We ran r2SCAN on BaAg6Al2 in C2/m and found that its formation energy from the elements is -0.10 eV/atom.
We ran r²SCAN+U on Cu2FeAlO4 in No. 31 and found that its formation energy from the elements is -1.67 eV/atom.
We ran optB86b-vdW on SnTe2 in P-3m1 and found that its net magnetic moment μ is 0.00 μB per atom.
When ordered W0.5Mo0.5O3 in No. 225 is calculated with r²SCAN+U, the atomic volume is 13.6 Å³/atom.
When TaAu2 in No. 139 is calculated with r²SCAN+rVV10, from the Fermi surface, the average plasma frequency is 4.36 eV.
When Li4CoH4 in No. 87 is calculated with r2SCAN, the compression modulus is 44 GPa.
We ran r²SCAN+rVV10 on CaZn2Sb2 in No. 164 and found that its formation energy from the elements is -0.55 eV/atom.
We ran PBEsol on the (111) surface of ScTiRu2 in Fm-3m and found that its γ_surf is 2.64 J/m^2.
When LiIr3O8 in No. 12 is calculated with r2SCAN, the ρ is 9.42 g/cm³, the energy of cohesion is 4.83 eV/atom and the N(EF) is 0.406 per eV per atom.
When K2MgTiSi2 in No. 115 is calculated with G0W0@r²SCAN, the electron energy at the onset of rapid impact ionization from G0W0 is 1.8 eV, the computed G0W0 quasiparticle gap used in the ionisation rate calculation is 0.83 eV, the fast impact ionisation onset E_onset for holes (G₀W₀) is 1.6 eV and the G0W0 electron lifetime at 15 eV above the CBM is 0.31 fs.
When NH4In4Br5 in No. 35 is calculated with r²SCAN+rVV10, the formation energy from the elements is -0.65 eV/atom.
When 1T-tantalum carbosulfide in No. 164 is calculated with r2SCAN, the atomic volume is 16.6 Å³/atom.
We ran r2SCAN on ZnGa3 in No. 221 and found that its compression modulus is 65 GPa.
When Sr2LuTaN4 in P2/c is calculated with HSE06, the computed minimum direct energy gap is 1.78 eV, the ρ is 8.43 g/cm³ and the formation energy with respect to competing phases is 129 meV per atom.
We ran DD-RSH-CAM on AlVO4 (aluminium vanadate) in No. 13 and found that its computed difference between the lowest direct and fundamental band gaps (E_dir − Eg) in DD-RSH-CAM is 0.06 eV.
When SOF2 (thionyl fluoride) in No. 8 is calculated with the Bethe-Salpeter equation for an X-ray absorption spectrum (on r²SCAN's bands), the BSE absorption cross-section at the first S K-edge peak is 0.70 Mb.
When a CrSi12As6(10-11) slab in No. 148 is calculated with r2SCAN, the γ_surf is 0.52 J/m^2.
When RbCuS2 in No. 63 is calculated with HSE06, the computed minimum direct energy gap is 2.12 eV.
When CsPbSb in No. 156 is calculated with r²SCAN+rVV10, the atomic volume is 42.1 Å³/atom.
We ran r2SCAN on the (010) surface of CrB-type YCo in Cmcm and found that its γ_surf is 0.79 J/m^2.
We ran r2SCAN on CaLa3Te4 in No. 221 and found that its atomic volume is 33.9 Å³/atom.
We ran r2SCAN on WMo2Re in Fm-3m and found that its formation energy from the elements is 0.04 eV/atom.
When In3GeO6 in No. 206 is calculated with r²SCAN+rVV10, the atomic volume is 12.4 Å³/atom.
We ran r2SCAN on LaRh3O6 in No. 12 and found that its G-modulus is 62 GPa and its modulus of elasticity is 162 GPa.
When BeGaBSe4 in No. 82 is calculated with r²SCAN+rVV10, the ρ is 4.86 g/cm³, the formation energy with respect to competing phases is 23 meV per atom and the energy of cohesion is 4.00 eV/atom.
We ran G0W0@r²SCAN on NiO in Fm-3m (start: r²SCAN) and found that its G₀W₀(r²SCAN) bandgap is 3.66 eV, its G0W0/r2SCAN lowest spin-allowed direct bandgap is 4.00 eV, its splitting between majority- and minority-spin conduction band minima in r²SCAN-based G0W0 is 0.00 eV and its valence band edge spin splitting (G0W0 on r2SCAN) is 0.00 eV. As measured, it has a band gap of 3.6 eV (direct).
We ran r²SCAN+rVV10 on KCu3Se2 in P-3m1 and found that its ρ is 4.39 g/cm³, its formation energy with respect to competing phases is 75 meV per atom and its energy of cohesion is 3.58 eV/atom.
When LiUN2 in No. 141 is calculated with r2SCAN, the net magnetic moment μ is 0.00 μB per atom.
When orthorhombic tin monoselenide in No. 62 is calculated with AMSET without the carriers' screening of phonons (r²SCAN's bands fitted to HSE06's, with spin-orbit coupling), the POP share of the total electron scattering rate at 600 K (pure crystal) is 96 %, the peak n-type thermoelectric power factor S²σ at 600 K along the most favorable axis, from AMSET is 60.1 μW/(cm K²), the electron conductivity σn at 600 K (10¹⁹ electrons/cm³, AMSET) is 139 S/cm and the electron mobility at n = 10¹⁹ cm⁻³ and 600 K (AMSET) is 87 cm²/(V s).
We ran r2SCAN on MnFe2B4 in Immm and found that its maximum local magnetic moment is 2.42 μB, its net magnetization is 0.00 T, its abs((N_↑ − N_↓)/(N_↑ + N_↓)) at EF is 0.00 % and its ferromagnetic stabilization energy relative to the lowest competing magnetic order is -34 meV per magnetic atom.
When Al7BN8 in No. 156 is calculated with a fit to the RPA's screening (on r²SCAN's bands), the range-separation parameter is 1.40 Å⁻¹.
We ran r2SCAN on ScZrTc3Ru in No. 186 and found that its compression modulus is 215 GPa.